{"formula": "Cd4Mg3Se3Te5Zn", "sg": "Pm", "xc": "DFT-r2SCAN", "mean bond length at the Zn site for 4-fold coordination [Å]": 2.604, "mean bond length at the Mg site for 4-fold coordination [Å]": 2.706}
{"formula": "Al2MgN8Si3Zn2", "sg": "Pm", "xc": "DFT-PBEsol", "mean bond length at the Zn site for 4-fold coordination [Å]": 2.014, "mean bond length at the Mg site for 4-fold coordination [Å]": 2.009}
{"formula": "Be2Cd4HgSe8Zn", "sg": "Cm", "xc": "DFT-PBE", "mean bond length at the Zn site for 4-fold coordination [Å]": 2.553, "mean bond length at the Hg site for 4-fold coordination [Å]": 2.710}